## Y23CuAl8O48 (P1)
HSE results
calculated energy gap including spin-orbit interaction: 2.31 eV

## Mg8AlTe6Se3 (P1)
HSEsol results
calculated energy gap including spin-orbit interaction: 1.17 eV
ρ: 3.75 g/cm³
formation energy ΔE_cp relative to the most competing phases: 80 meV atom⁻¹